Formula; Space group; System; Method; Remark; Result
amorphous In-Ga-O with In:Ga = 1:5; -; "Ga atom (neighbours O at 1.83, 1.83, 1.88 and 1.98 Å; nearest metal Ga at 2.81 Å; 2.06 Å from the defect) at an O vacancy (charge +1; the missing O was bonded to 1 In and 2 Ga; nearest metals Ga at 2.1 Å, In at 2.1 Å, Ga at 2.6 Å, Ga at 2.9 Å and Ga at 3.4 Å)"; LAK on r2SCAN geometries; "a learned potential made the glass; it may ionize in a larger cell; this form is never the stable one in HSE06"; "s-channel spin population in the atom's projector augmented-wave sphere 0.019 electrons; np↑ − np↓ within the atomic PAW sphere 0.010 electrons; on-site d spin population (PAW sphere) 0.006 electrons"
unsaturated bond on a C atom bonded to three Si atoms, close to the interface of SiO2 on the polar faces of 4H-SiC, model 3; -; 0.8 Å into the 4H-SiC from interface 2, the C face, (000-1), of 4H-SiC against SiO2, total charge 0, reaction: C• + H2 → C-H + H; HISS; "one path at one site in one model; the same calculation in HSE06 missed its lab check"; "ETS − EIS 0.14 eV; barrier height for the reverse reaction 0.36 eV; reaction energy ΔEr (EFS − EIS) -0.21 eV"
β-gallium oxide; -; P_Ga defect, fourfold-coordinated (tetrahedral) Ga site, net charge +2; DFT (PBEsol); -; "on-site IFC of P (softest axis) 49.9 eV/Å²; on-site force constant of P along the intermediate principal axis 54.7 eV/Å²; maximum principal value of the onsite force-constant tensor Φii of the phosphorus atom 57.2 eV/Å²"
the gas-phase reaction Cu(tfac)2 → Cu(tfac) + tfac; -; tfac: trifluoroacetylacetonato; PBE0-D3(BJ); not checked against measurements; "bond dissociation enthalpy at 298 K 310.7 kJ/mol; ΔrS(298 K, 1 bar) 213 J/(mol K)"
wurtzite gallium nitride; -; V_Ga–O_N center, charge +1, spin 3/2, about Cs symmetry, nucleus: Ga with 4 N at 1.93 to 1.94 Å, 1.94 Å from the atom with the most spin, mean of 2 alike; HSE06 hybrid DFT; "a state with opposed spins is lower; the ground state is unsure; the isotropic part lacks core polarization"; "Fermi contact term for ⁶⁹Ga -32.8 MHz; ⁶⁹Ga anisotropic hyperfine parameter b (A∥ = a + 2b) 1.06 MHz"
oxygen vacancy (V_O) close to the interface between amorphous Al2O3 and amorphous InGaZn4O7; -; 0.4 Å into the amorphous Al2O3 from interface 2, total charge +2, reaction: H in the O vacancy + H on a nearby anion → the vacancy + H2; HSE06 hybrid DFT; "one path at one site in one model; not checked against measurements"; reaction energy ΔEr (EFS − EIS) 0.76 eV
cleavage of the Ge–O bond by aqueous HF2⁻ in the GeCl3-OGeH3 cluster model of GeO2; -; explicit solvation by 3 further H2O, 1 mol dm⁻³ etchant, associative mechanism as an alternative to the lowest route found; PBE0-D3(BJ)/SMD//B3LYP-D4; "this method missed its lab check; rough, as a constrained structure stands in for a saddle"; Δ‡G at 25 °C (greatest increase from the reactants or any preceding local minimum) 43.5 kJ/mol
copper; #225; substitutional Be on the Cu site at the (111) intrinsic stacking fault; RPBE on r2SCAN geometries; not checked against measurements; segregation energy at the site closest to the fault plane (negative = bound) -0.024 eV
chd adsorbed on Si-terminated Mo3Si(110); -; chd: 1,3-cyclohexadiene; r2SCAN+rVV10//rev-vdW-DF2; the same calculation in rev-vdW-DF2 missed its lab check on binding energies; "ΔG of adsorption at 200 °C and a pressure of 10 Pa, harmonic adsorbate model -0.12 eV; ΔG of adsorption at 300 °C and a pressure of 10 Pa, harmonic adsorbate model 0.17 eV; ΔG of adsorption at 400 °C and a pressure of 10 Pa, harmonic adsorbate model 0.45 eV"
a shorted capacitor of polar (Pca21) Hf0.5Zr0.5O2 (001) between Cu(111) electrodes; -; 8 cation planes thick, ordered alloy, fcc Cu strained to fit the film, abrupt single-domain model, polarization counted from cubic fluorite, planes counted from the interface that the polarization points away from; r2SCAN+rVV10; not checked against measurements; "mean Bader charge per cation in cation plane 7 2.67 e; mean Bader charge per cation in cation plane 8 2.48 e"
platinum silicide; #62; Cu_Si defect; RPBE; "not checked against measurements; the crystal distorts easily, so it may depend on the cell"; "ΔEf relative to the most stable Cu site (Pt-rich limit set by E_f = 0 for a native defect) 0.00 eV; ΔEf relative to the most stable Cu site (Si-rich limit set by E_f = 0 for a native defect) 0.34 eV; formation energy relative to the most stable Cu site, at the midpoint of the chemical potential range 0.00 eV"
amorphous mixed oxide of indium, gallium and zinc in the atomic proportions 1:3:6; -; "O atom (bonded to 2 Ga and 2 Zn; 2.86 Å from the defect) at an O vacancy holding one H (charge +1; as H on metal; the missing O was bonded to 1 In, 1 Ga and 1 Zn; nearest metals Ga at 2.0 Å, Zn at 2.3 Å, In at 2.7 Å, Zn at 3.3 Å and Zn at 3.5 Å)"; r2SCAN meta-GGA; "such values missed their lab check; a learned potential made the glass; includes a lasting rearrangement of the glass"; "C_Q(¹⁷O) -1.90 MHz; quadrupolar asymmetry parameter ηQ 0.57"